Simulation summary

Si: silicon with 1 B and 1 Sn added, and 3 Si removed, in charge state −1, structure 41ab1e by PBEsol → ΔE vs. initial structure 0.05 eV
HfO2: monoclinic HfO2 with 3 H added, in charge state +1, structure 283c1d by DFT-r2SCAN → ΔE vs. initial structure -1.40 eV